DFT results

Q: What does r2SCAN give for Ca2ScRh7P3 (I-4m2)?
A: The enthalpy of formation is -1.0 eV per atom.